Simulation summary

Within PET-OMat-S (machine-learned potential), Co3NbW (Cc) is found to have a mean atomic volume of 13.1 Å^3/atom.
HfNb3CN2 (Imm2) was studied in PET-OMAD-S (machine-learned potential), where its lowest optical phonon frequency at Γ (imaginary shown as negative) equals 150.3 cm⁻¹.
B4NP2Sb (Pm) was studied in HSE06, where its calculated energy gap equals 0.00 eV.
Within MACE-MPA-0 (machine-learned potential), B2Ir3Pu (P6/mmm) (remark: without LO-TO splitting) is found to have a top zone-centre optical mode of 653 cm⁻¹.